GGA-PBE run on Zr3TeS2 (R32, #155) (remark: doubtful: differences from other cells or methods may come from unequal k-meshes, smearings or other settings) finished: GH = 66.67 GPa, modulus of elasticity (Hill average) = 167.8 GPa
MACE-MPA-0 (machine-learned potential) run on GaAl2InSb4 (Pmm2, #25) finished: GH = 23.01 GPa, modulus of elasticity (Hill average) = 59.59 GPa, frequency of the highest optical mode at Γ in the computed cell = 282.1 cm⁻¹, mixing energy relative to InGa3Sb4 and InAl3Sb4 in the Pmm2 structure = -3.195 meV atom⁻¹, ν (Hill average) = 0.295, empirical Vickers hardness estimate = 3.474 GPa
GGA-PBE run on zinc blende copper(I) chloride, (110) face, 7.7 Å thick film finished: ionization energy = 5.28 eV
HSEsol run on HgMgSeTe (P3m1, #156), (11-20) face, 4.4 Å thick film finished: calculated smallest direct gap = 2.868 eV
mBJ run on SnGe2SiO8 (Pm, #6) finished: calculated band gap Eg = 3.46 eV
GFN1-xTB (tight binding) run on W2Nb2S3Se5 (P3m1, #156), Cl atom occupying a Se lattice site (site 3 of 5), 6.67% Cl doping finished: average DOS within approximately ±0.4 eV of the Fermi level = 0.492 states/eV per atom
GGA-PBEsol run on PbMgCSe (R3m, #160), (11-20) face, 5.9 Å thick film (remark: doubtful: the cells may differ in a second way, such as a distortion that only some of them made, so their differences needn't come from the stated change) finished: specific surface energy = -0.50 J m-2
HSE06 run on indium monotelluride (InTe), two-dimensional (2D) nanosheet finished: conduction band minimum below the vacuum level = 3.79 eV